SrAl2S4 (strontium thioaluminate) (space group I422, no. 97) by r2SCAN meta-GGA → electron effective mass 0.59 electron masses
IrNiCu2 (space group Pmm2) by DFT-LDA → density of states within about 0.2 eV of the Fermi level 1.153 states/eV per atom, mean Fermi velocity 2.500 10⁵ m/s
Rb2PBr5 (space group I4mm, no. 107) by DFT (PBEsol) → shear modulus (Hill average) 6.61 GPa, Young's modulus (Hill average) 16.65 GPa, elastic constant C11 19.15 GPa, elastic constant C12 6.20 GPa, elastic constant C13 8.84 GPa
TaVB4 (space group P6/mmm, no. 191), SL with (m, n) = (2, 2) by BEEF-vdW → volume 8.5 Å³ per atom